| Formula | Case | Method | Remark | Energy relative to the wurtzite phase [meV per formula unit] |
|---|---|---|---|---|
| zinc-blende-type Al0.83Sc0.17N alloyed with Y at a cation fraction of 4.17% | relaxed lattice parameters and positions (zero stress), one Al38Sc8Y2N48 SQS, no configurational averaging | LDA | not checked against measurements | 80.1 |
| layered hexagonal (held flat) Al0.75Sc0.25N with B on 8.33% of the cation sites | stress-free, one quasi-random Al32Sc12B4N48 cell | PBEsol | not checked against measurements | 123.1 |
| AlN in the NaCl (B1) structure containing 50% indium on the metal sites | relaxed lattice parameters and positions (zero stress), one Al24In24N48 SQS, no configurational averaging | HSE06 on r2SCAN+rVV10 geometries | the same calculation in r2SCAN+rVV10 missed its lab check | 575.5 |
| AlN in the NaCl (B1) structure containing 16.7% erbium on the metal sites | relaxed lattice parameters and positions (zero stress), one Al40Er8N48 SQS, no configurational averaging | HSE06 on r2SCAN+rVV10 geometries | the same calculation in r2SCAN+rVV10 missed its lab check | 362.9 |
| Al0.67Sc0.33N in the NaCl (B1) structure containing 8.33% indium on the metal sites | relaxed lattice parameters and positions (zero stress), one Al28Sc16In4N48 SQS, no configurational averaging | HSE06 on r2SCAN+rVV10 geometries | the same calculation in r2SCAN+rVV10 missed its lab check | 166.1 |
| rock salt AlN with Yb on 33.3% of the cation sites | stress-free, one quasi-random Al32Yb16N48 cell | HSE06 on r2SCAN+rVV10 geometries | the same calculation in r2SCAN+rVV10 missed its lab check | 280.5 |
| zinc blende GaN with Zn on 12.5% of the cation sites and compensating vacancies on 4.17% of the N sites | stress-free, one quasi-random Ga42Zn6N46 cell | LDA | not checked against measurements | 27.8 |
| layered hexagonal GaN, held flat, with Zr substituted on 18.8% of cation sites and 6.25% of cation sites left vacant for charge compensation | relaxed lattice parameters and positions (zero stress), one Ga36Zr9N48 SQS, no configurational averaging | PBEsol | not checked against measurements | 259.5 |